When AlB3P2As2 (P3m1) ((0001)-plane biaxial strain: -1%) is calculated with PET-OMat-S (machine-learned potential), the energy relative to the unstrained cell is 2.170 meV/atom and the mean in-plane stress, positive in tension is -2.451 GPa.